Calculated properties

crystal & space group & case & method & remark & result \\
\hline
Ba$_{4}$Zn$_{4}$N & No. 139 & - & PBEsol & - & near-Fermi-level density of states (DOS, window half-width ≈ 0.4 eV) 0.702 states/eV per atom \\
NbMo$_{7}$ & No. 166 & neutral missing niobium atom (VNb), 32-atom cell & PBEsol & - & near-Fermi-level density of states (DOS, window half-width ≈ 0.4 eV) 0.614 states/eV per atom \\
PtBiSe & No. 198 & - & rev-vdW-DF2 & - & near-Fermi-level density of states (DOS, window half-width ≈ 0.4 eV) 0.432 states/eV per atom \\
Co$_{5}$NiAg$_{2}$ & No. 8 & silver-site platinum (PtAg) (next to 2 Ag and 11 Co), 1 in 6 & PBEsol & - & near-Fermi-level density of states (DOS, window half-width ≈ 0.4 eV) 1.056 states/eV per atom; spin polarization near the Fermi level -66.85 %; total magnetic moment per cell 27.09 Bohr magnetons; maximum site-projected spin moment 1.730 Bohr magnetons \\
SrCo$_{3}$Ge$_{2}$ & No. 191 & - & r2SCAN & - & near-Fermi-level density of states (DOS, window half-width ≈ 0.4 eV) 0.742 states/eV per atom \\
ZrNiAuAl & No. 187 & - & r2SCAN & - & near-Fermi-level density of states (DOS, window half-width ≈ 0.4 eV) 0.424 states/eV per atom \\
TaWMo$_{2}$Se$_{8}$ & No. 8 & neutral molybdenum self-interstitial (Mo$_{i}$), 24-atom cell & GFN1-xTB (tight binding) & doubtful: the cells may differ in a second way, such as a distortion that only some of them made, so their differences needn't come from the stated change & near-Fermi-level density of states (DOS, window half-width ≈ 0.4 eV) 0.379 states/eV per atom \\
δ′-niobium nitride & - & niobium-site rhenium (ReNb), 1 in 18 & TASK & - & near-Fermi-level density of states (DOS, window half-width ≈ 0.4 eV) 0.137 states/eV per atom \\
Ti$_{2}$WNi & No. 65 & - & LDA & - & near-Fermi-level density of states (DOS, window half-width ≈ 0.4 eV) 0.965 states/eV per atom \\
Nb$_{2}$Mn$_{3}$Ge & No. 194 & niobium-site tantalum (TaNb), 1 in 12 & PBEsol & - & near-Fermi-level density of states (DOS, window half-width ≈ 0.4 eV) 1.062 states/eV per atom; spin polarization near the Fermi level 46.36 %; total magnetic moment per cell 16.59 Bohr magnetons; maximum site-projected spin moment 1.062 Bohr magnetons \\
Ba$_{2}$InTe$_{4}$ & No. 11 & - & LDA & doubtful: the k-points may have missed a band edge, or a crossing of bands & near-Fermi-level density of states (DOS, window half-width ≈ 0.4 eV) 0.050 states/eV per atom \\
Y$_{4}$AsPSe$_{2}$ & No. 10 & phosphorus-site sulfur (SP), 1 in 4 & PBEsol & - & near-Fermi-level density of states (DOS, window half-width ≈ 0.4 eV) 0.326 states/eV per atom \\
Ba$_{2}$PdAu$_{3}$Ga$_{4}$ & No. 115 & - & PBEsol & - & near-Fermi-level density of states (DOS, window half-width ≈ 0.4 eV) 0.519 states/eV per atom \\
Y4Ir2Pd & C2/m & - & LDA & - & near-Fermi-level density of states (DOS, window half-width ≈ 0.4 eV) 0.544 states/eV per atom \\
Mg$_{4}$Zn$_{3}$ & No. 191 & magnesium-site indium (InMg) (14-fold site), 1 in 24 & vdW-DF-C09 & - & near-Fermi-level density of states (DOS, window half-width ≈ 0.4 eV) 0.313 states/eV per atom \\
Ti$_{6}$AlSn & No. 164 & - & vdW-DF3-opt1 & - & near-Fermi-level density of states (DOS, window half-width ≈ 0.4 eV) 1.126 states/eV per atom \\
ScTiAl6 & P4/mmm & Si substituting for Al (next to 8 Al, 2 Sc and 2 Ti), 1 in 24 & r2SCAN-L & - & near-Fermi-level density of states (DOS, window half-width ≈ 0.4 eV) 0.447 states/eV per atom \\
RuCoCu$_{2}$Al$_{6}$ & No. 156 & neutral missing copper atom (VCu) (next to 8 Al and 3 Ru), 40-atom cell & r2SCAN & - & near-Fermi-level density of states (DOS, window half-width ≈ 0.4 eV) 0.403 states/eV per atom \\
InAu2Bi & Pm & neutral In vacancy, 24-atom cell & PBEsol & - & near-Fermi-level density of states (DOS, window half-width ≈ 0.4 eV) 0.399 states/eV per atom \\
Zr2Ir3PtSi4 & P-4m2 & neutral Zr interstitial, 30-atom cell & SCAN+rVV10 & - & near-Fermi-level density of states (DOS, window half-width ≈ 0.4 eV) 0.357 states/eV per atom \\
Ti$_{6}$BSb$_{2}$ & No. 189 & titanium-site molybdenum (MoTi) (14-fold site), 1 in 18 & MS1 & - & near-Fermi-level density of states (DOS, window half-width ≈ 0.4 eV) 0.747 states/eV per atom \\
LaYNi4Ga2 & P-6m2 & neutral Ga interstitial, 32-atom cell & HSE06 & - & near-Fermi-level density of states (DOS, window half-width ≈ 0.4 eV) 0.486 states/eV per atom \\
nickel carbide (Ni$_{3}$C) & No. 167 & nickel-site beryllium (BeNi), 1 in 24 & HSE06 & - & near-Fermi-level density of states (DOS, window half-width ≈ 0.4 eV) 0.329 states/eV per atom \\
La3FeAl3Si2 & P31m & As substituting for Si, 1 in 6 & r2SCAN+rVV10 & - & near-Fermi-level density of states (DOS, window half-width ≈ 0.4 eV) 0.489 states/eV per atom \\
ScCoP & No. 157 & neutral missing cobalt atom (VCo), 27-atom cell & r2SCAN & - & near-Fermi-level density of states (DOS, window half-width ≈ 0.4 eV) 0.309 states/eV per atom; spin polarization near the Fermi level -36.71 %; total magnetic moment per cell 8.483 Bohr magnetons; maximum site-projected spin moment 1.312 Bohr magnetons \\
HfZrCS & No. 164 & neutral sulfur-on-carbon antisite (SC) (next to 6 Zr), 32-atom cell & HSE06 & - & near-Fermi-level density of states (DOS, window half-width ≈ 0.4 eV) 0.227 states/eV per atom \\
C54 titanium disilicide & - & silicon-site cadmium (CdSi), 25% Cd & PBEsol & - & near-Fermi-level density of states (DOS, window half-width ≈ 0.4 eV) 0.739 states/eV per atom \\
HfTi$_{2}$In & No. 123 & - & PBEsol & - & near-Fermi-level density of states (DOS, window half-width ≈ 0.4 eV) 1.153 states/eV per atom \\
Sr$_{2}$NiSi$_{3}$ & No. 25 & - & MS1 & - & near-Fermi-level density of states (DOS, window half-width ≈ 0.4 eV) 0.373 states/eV per atom \\
Y4Bi3 & I-43d & neutral Y interstitial, 28-atom cell & PBEsol & - & near-Fermi-level density of states (DOS, window half-width ≈ 0.4 eV) 0.892 states/eV per atom \\
Ru$_{4}$CoAu$_{4}$ & No. 139 & - & HSE06 & - & near-Fermi-level density of states (DOS, window half-width ≈ 0.4 eV) 0.499 states/eV per atom; spin polarization near the Fermi level 5.21 %; maximum site-projected spin moment 2.538 Bohr magnetons \\
Nb$_{4}$NiAs & No. 124 & - & PBEsol & - & near-Fermi-level density of states (DOS, window half-width ≈ 0.4 eV) 0.868 states/eV per atom; Hill shear modulus 98.01 GPa; Hill Young's modulus E$_{H}$ 252.9 GPa; single-crystal elastic constant C11 320.2 GPa; single-crystal elastic constant C12 139.4 GPa; single-crystal elastic constant C13 139.4 GPa \\